We ran r2SCAN meta-GGA on monoclinic Al<sub>5</sub>CuSe<sub>8</sub> in C2 (remark: signs depend on the cell's orientation) and found that its Pockels coefficient (r41) is -0.30 pm/V and its Pockels coefficient (r63) is -0.30 pm/V.
We ran r2SCAN meta-GGA on orthorhombic ZrMgN<sub>2</sub> in Pnma (at 600 K) and found that its median speed (heat carriers along the worst direction) is 3.0 km/s and its median lifetime (heat carriers along the worst direction) is 16 ps.
When rock-salt PbSe in Fm-3m is calculated with r²SCAN+rVV10, the bulk modulus is 54 GPa. When it is measured, the bulk modulus is 48.5 GPa.
When orthorhombic molybdenum trioxide (at 300 K) is calculated with r²SCAN+rVV10, the lattice thermal conductivity (a) is 2.3 W/(m K), the lattice thermal conductivity (b) is 12 W/(m K) and the lattice thermal conductivity (c) is 9.8 W/(m K).
When orthorhombic CrBa<sub>2</sub>S<sub>4</sub> in Pnma is calculated with r²SCAN+rVV10 and HSE06, the electronic permittivity is 5.89, the ionic permittivity is 9.72, the refractive index is 2.43, the birefringence is 0.173, the reflectance below the gap is 0.173 and the electronic polarisability is 27.0 Å³ per formula unit.
When holes in the valence band of orthorhombic TiInCuS<sub>4</sub> in Imma is calculated with HSE06+SOC, the highest power factor over relaxation time (300 K) is 18 ×10¹⁰ W/(m K² s), the highest power factor over relaxation time (600 K) is 44 ×10¹⁰ W/(m K² s) and the highest power factor over relaxation time (900 K) is 62 ×10¹⁰ W/(m K² s).
When hexagonal AlZnGd<sub>3</sub>S<sub>7</sub> in P6<sub>3</sub> (at 600 K) is calculated with r2SCAN meta-GGA, the frequency below which heat is carried in 100 nm grains (50%) is 42 cm-1 and the frequency below which heat is carried in 100 nm grains (90%) is 106 cm-1.
We ran r²SCAN+rVV10 on WMo2Te2Se4 in P3m1 and found that its volume is 22.9 Å³ per atom.